Q: What does r²SCAN give for Ni3Cu3Al2 (Pmmm)?
A: The ε1 at 633 nm is -7.8 and the imaginary permittivity ε″ at 633 nm is 15.

Task: estimate the r²SCAN result for SrY4Rh5 (P4/mmm).
Answer: ε1 at 633 nm -4.0 and imaginary permittivity ε″ at 633 nm 10

Task: estimate the r²SCAN result for Sr2Pd15Bi2 (R-3m).
Answer: ε1 at 633 nm -6.5 and imaginary permittivity ε″ at 633 nm 21

Task: estimate the r²SCAN result for LaPd2SnP (P4/nmm).
Answer: ε1 at 633 nm 3.5 and imaginary permittivity ε″ at 633 nm 14